dissociative electron capture by gaseous IrI(CO)3 to give Ir(CO)3 + I⁻ was studied in ωB97M-V//ωB97X-D3(BJ) (remark: not checked against measurements), where its thermochemical reaction threshold ΔE(0 K) equals 0.04 eV. Within B2GP-PLYP-D3(BJ)//ωB97X-D3(BJ), the gas-phase DEA reaction RuOCl2 + e⁻ → RuOCl⁻ + Cl (remark: not checked against measurements; a ground state's spin is unsure) is found to have a thermochemical reaction threshold ΔE(0 K) of 1.37 eV. the gas-phase dissociative electron attachment e⁻ + GaMe2(acac) → GaMe(acac) + CH3⁻ (acac: acetylacetonato) was studied in PBE0-D3(BJ)//ωB97X-D3(BJ) (remark: not checked against measurements), where its thermochemical reaction threshold ΔE(0 K) equals 3.34 eV. the gas-phase electron-impact dissociative ionization HOI + e⁻ → H⁺ + IO + 2e⁻ was studied in PBE0-D3(BJ)//ωB97X-D3(BJ) (remark: not checked against measurements), where its thermochemical reaction threshold ΔE(0 K) equals 17.60 eV.